Computed values

ZrMoSi (Fmmm, orthorhombic) by PET-OMat-S (machine-learned potential) → arithmetic mean of the Voigt and Reuss shear moduli 96.38 GPa, Young's modulus (Voigt–Reuss–Hill average) 242.4 GPa, Poisson's ratio from the Hill-averaged bulk and shear moduli 0.258, longitudinal wave velocity of the polycrystalline aggregate 6.403 km/s, aggregate shear-wave velocity V_S 3.659 km/s, Debye temperature from elastic constants 475.0 K
Co3Ag (Pmmn, orthorhombic) by PBEsol → a-axis length 4.116 Å, cell parameter along the b axis 5.122 Å, lattice parameter c 4.575 Å, mass density 9.803 g/cm³, mean distance to the closest neighbouring atom 2.447 Å, min. internuclear distance 2.404 Å